Simulation summary

1. orthorhombic Sc13Zr3 in Amm2, no. 38: r2SCAN meta-GGA Sc 3d PDOS per atom integrated over occupied states 1.8, centre of gravity of the occupied Sc 3d states with respect to the Fermi energy -0.94 eV, Zr 4d PDOS per atom integrated over occupied states 3.2, centre of gravity of the occupied Zr 4d states with respect to the Fermi energy -1.05 eV
2. IrZn4 in Im-3m: r2SCAN meta-GGA average Bader volume per Ir atom 23.5 Å3, average Bader volume per Zn atom 17.4 Å3